DFT results

Cs2(O2)F6 in P1 by r2SCAN + SOC → r2SCAN-calculated gap including spin-orbit effects 1.84 eV
MoSe4Cl in P-1 by r2SCAN + SOC → r2SCAN-calculated gap including spin-orbit effects 1.32 eV
C6H6BiCl4N3 in P-1 by r2SCAN + SOC → r2SCAN-calculated gap including spin-orbit effects 3.07 eV
K3Bi3SnS8 in R-3m by r2SCAN + SOC → r2SCAN-calculated gap including spin-orbit effects 1.42 eV